First-principles data

With WC, we obtain for Si2SO3 in C2 an energy of mixing from SiS2 and SiO2 in the I-42d structure of 67.38 meV/atom. With PET-OMAD-S (machine-learned potential), we obtain for SiSO in I2_12_12_1, #24 (remark: doubtful: the cell and its end members may not have kept one structure) an energy of mixing from SiS2 and SiO2 in the I-42d structure of 89.10 meV/atom. With WC, we obtain for Si2S3O in C2, #5 an energy of mixing from SiS2 and SiO2 in the I-42d structure of 72.11 meV/atom.